SnTiBa<sub>2</sub>O<sub>6</sub> (P4/mmm, #123), +1% [001] uniaxial strain by rigid-ion Morse (force field) → strain energy E<sub>s</sub> 0.712 meV/atom, uniaxial stress σ (positive in tension) 1.685 GPa